When atomic bromine adsorbed on the Al-terminated (110) surface of Al3Ta with 17.9 preadsorbed tantalum atoms per nm² (surface cell area 1.4 nm²) is calculated with rev-vdW-DF2, the shortest bond from adsorbate Br to surface Ta is 2.72 Å.